rev-vdW-DF2 gives Ti$_3$P [P4$_2$/n] (remark: not checked against measurements) a harmonic enthalpy of formation at 298 K (from solid Ti and black phosphorus) of -0.884 eV/atom.

rev-vdW-DF2 gives CsCl-type ZrZn (remark: not checked against measurements) a harmonic enthalpy of formation at 298 K of -0.299 eV/atom.

rev-vdW-DF2 gives ditantalum boride [I4/mcm] (remark: not checked against measurements; has imaginary modes) a harmonic enthalpy of formation at 298 K of -0.540 eV/atom.

r2SCAN+rVV10//rev-vdW-DF2 predicts that Nb4N5 [I4/m] (remark: not checked against measurements) has a harmonic enthalpy of formation at 298 K (from solid Nb and N2 gas at 1 bar) of -1.298 eV/atom.

optB88-vdW//rev-vdW-DF2 gives nickelous bromide [R$\bar{3}$m] (remark: not checked against measurements; open d shells are described poorly without a U) a harmonic enthalpy of formation at 298 K (from solid Ni and Br2 gas at 1 bar) of -0.659 eV/atom.

optB88-vdW//rev-vdW-DF2 predicts that delta-Pd$_2$Al$_3$ (remark: counts from a falsely ferromagnetic state of an element) has a harmonic enthalpy of formation at 298 K of -0.787 eV/atom.

rev-vdW-DF2 predicts that aluminium trichloride [C2/m] (remark: not checked against measurements) has a harmonic enthalpy of formation at 298 K (from solid Al and Cl2 gas at 1 bar) of -1.694 eV/atom.

r2SCAN+rVV10//rev-vdW-DF2 gives Rh$_2$Al$_9$ [P2$_1$/c] a harmonic enthalpy of formation at 298 K of -0.504 eV/atom.

optB88-vdW//rev-vdW-DF2 predicts that V$_8$C$_7$ [P4$_3$32] (remark: not checked against measurements) has a harmonic enthalpy of formation at 298 K of -0.618 eV/atom.

r2SCAN+rVV10//rev-vdW-DF2 predicts that wurtzite cuprous hydride (remark: not checked against measurements) has a harmonic enthalpy of formation at 298 K (from solid Cu and H2 gas at 1 bar) of 0.117 eV/atom.

RPBE//rev-vdW-DF2 predicts that hafnium dodecaboride [Fm$\bar{3}$m] (remark: not checked against measurements) has a harmonic enthalpy of formation at 298 K of -0.187 eV/atom.

r2SCAN+rVV10//rev-vdW-DF2 gives RuO2 [P42/mnm] (remark: not checked against measurements; open d shells are described poorly without a U) a harmonic enthalpy of formation at 298 K (from solid Ru and O2 gas at 1 bar) of -1.230 eV/atom.

r2SCAN+rVV10//rev-vdW-DF2 gives A15 Mo$_3$Al [Pm$\bar{3}$n] a harmonic enthalpy of formation at 298 K of -0.252 eV/atom.

RPBE//rev-vdW-DF2 predicts that MoI2 [Cmce] (remark: not checked against measurements) has a harmonic enthalpy of formation at 298 K (from solid Mo and I2 gas at 1 bar) of -0.375 eV/atom.

RPBE//rev-vdW-DF2 gives MoCl2 [Cmce] (remark: not checked against measurements) a harmonic enthalpy of formation at 298 K (from solid Mo and Cl2 gas at 1 bar) of -0.886 eV/atom.

RPBE//rev-vdW-DF2 predicts that rock-salt HfN [Fm-3m] (remark: not checked against measurements) has a harmonic enthalpy of formation at 298 K (from solid Hf and N2 gas at 1 bar) of -1.462 eV/atom.

r2SCAN+rVV10//rev-vdW-DF2 predicts that rhodium triiodide [C2/m] (remark: not checked against measurements) has a harmonic enthalpy of formation at 298 K (from solid Rh and I2 gas at 1 bar) of -0.643 eV/atom.

rev-vdW-DF2 predicts that hexagonal WC [P-6m2] (remark: not checked against measurements) has a harmonic enthalpy of formation at 298 K of -0.241 eV/atom.

optB88-vdW//rev-vdW-DF2 gives γ-Co$_2$Zn$_{11}$ (remark: not checked against measurements) a harmonic enthalpy of formation at 298 K of -0.078 eV/atom.

rev-vdW-DF2 gives molybdenum(IV) iodide [Cmc2$_1$] (remark: not checked against measurements; open d shells are described poorly without a U) a harmonic enthalpy of formation at 298 K (from solid Mo and I2 gas at 1 bar) of -0.466 eV/atom.

r2SCAN+rVV10//rev-vdW-DF2 gives FeSi-type PtAl a harmonic enthalpy of formation at 298 K of -1.091 eV/atom.

RPBE//rev-vdW-DF2 gives tungsten tetraboride [P6$_3$/mmc] (remark: not checked against measurements) a harmonic enthalpy of formation at 298 K of -0.241 eV/atom.

optB88-vdW//rev-vdW-DF2 gives TiP-type hafnium monophosphide (remark: not checked against measurements) a harmonic enthalpy of formation at 298 K (from solid Hf and black phosphorus) of -1.326 eV/atom.

RPBE//rev-vdW-DF2 gives cobaltous iodide [C2/m] (remark: not checked against measurements; open d shells are described poorly without a U) a harmonic enthalpy of formation at 298 K (from solid Co and I2 gas at 1 bar) of 0.029 eV/atom.